DFT results

Compound, Space group, Case, Functional, Result
Co3Sn2Se2, R-3m, -, PBEsol, density of states within about 0.4 eV of the Fermi level 0.645 states/eV per atom; spin polarisation near the Fermi level 7.90 %
Ta3WRu2(101) slab, P4/mmm, film thickness 9.0 Å, PET-MAD-S 1.6 (machine-learned potential), surface energy 3.22 J/m2